DFT results

monoclinic Zr4AsTe5 (space group C2/m)
functional: r2SCAN
net magnetic moment μ: 0.00 μB per atom

triclinic Fe13Sn2 (space group P-1)
functional: r2SCAN
net magnetic moment μ: 2.27 μB per atom

tetragonal ZnIn2SnAs4 (space group I-42m)
functional: r2SCAN
net magnetic moment μ: 0.00 μB per atom

SnMoO2 (space group C2/m)
functional: r2SCANh
net magnetic moment μ: 0.00 μB per atom

hexagonal NbCrSi (space group P-62m)
functional: r2SCAN
net magnetic moment μ: 0.73 μB per atom

cubic Sc4Mg3Fe (space group Im-3m)
functional: r2SCAN
net magnetic moment μ: 0.00 μB per atom

monoclinic CaBi4S7 (space group Cm)
functional: r2SCAN+rVV10
net magnetic moment μ: 0.00 μB per atom

tetragonal Ca2AgGa7 (space group P-4m2)
functional: r2SCAN
net magnetic moment μ: 0.00 μB per atom

tetragonal CaCrO4 (calcium chromate(VI)) (space group I41/amd)
functional: HSE06
net magnetic moment μ: 0.00 μB per atom

Rb2Cr2O7 (space group C2/c)
functional: r2SCAN
net magnetic moment μ: 0.00 μB per atom

orthorhombic CsCu5S3 (space group Pmma)
functional: r2SCAN
net magnetic moment μ: 0.00 μB per atom

orthorhombic Sr2Si (space group Pnma)
functional: HSE06
net magnetic moment μ: 0.00 μB per atom

orthorhombic ZrSnSe4 (space group Imm2)
functional: rev-vdW-DF2
net magnetic moment μ: 0.00 μB per atom

hexagonal Mn3Pt (space group P63/mmc)
functional: r2SCAN
net magnetic moment μ: 0.92 μB per atom

orthorhombic Hf2ZnC (space group Cmcm)
functional: r2SCAN
net magnetic moment μ: 0.00 μB per atom

Pr2CuSi2 (space group C2/m)
functional: r2SCAN
remark: 4f moments left out
net magnetic moment μ: 0.00 μB per atom

trigonal Hf3NbAl2C2 (space group P3m1)
functional: PBEsol
net magnetic moment μ: 0.00 μB per atom

YTiNi (space group P4/nmm)
functional: r2SCAN
net magnetic moment μ: 0.00 μB per atom

tetragonal Zr4AuIn3 (space group P4/mmm)
functional: r2SCAN
net magnetic moment μ: 0.00 μB per atom

tetragonal Be2SnSiP4 (space group I-4)
functional: r2SCAN+rVV10
net magnetic moment μ: 0.00 μB per atom

Li2GeTe3 (space group Cmc21)
functional: r2SCAN+rVV10
net magnetic moment μ: 0.00 μB per atom

CaIn2O4 (space group Pnma)
functional: r2SCANh
net magnetic moment μ: 0.00 μB per atom

trigonal BaMnTeO6 (space group P312)
functional: r2SCAN
net magnetic moment μ: 0.00 μB per atom

orthorhombic NaBiO3 (sodium metabismuthate) (space group Pnma)
functional: r2SCAN
net magnetic moment μ: 0.00 μB per atom

NbMn2 Laves phase
functional: r2SCAN
net magnetic moment μ: 0.00 μB per atom

monoclinic Ca3Ga2P4 (space group C2/c)
functional: r2SCAN+rVV10
net magnetic moment μ: 0.00 μB per atom

tetragonal Mg2HgZnSe4 (space group I-42m)
functional: HSE06
net magnetic moment μ: 0.00 μB per atom

rhombohedral CaHfBr6 (space group R-3)
functional: PBE0
net magnetic moment μ: 0.00 μB per atom

monoclinic TbMoO4Cl (space group C2/m)
functional: r2SCAN+rVV10
remark: 4f moments left out
net magnetic moment μ: 0.00 μB per atom

LaNiAl6 (space group P4/mmm)
functional: r2SCAN
net magnetic moment μ: 0.00 μB per atom

trigonal CoPd2F9 (space group P-3)
functional: r2SCAN
net magnetic moment μ: 0.33 μB per atom

LuIr7 (space group Fm-3m)
functional: r2SCAN
net magnetic moment μ: 0.00 μB per atom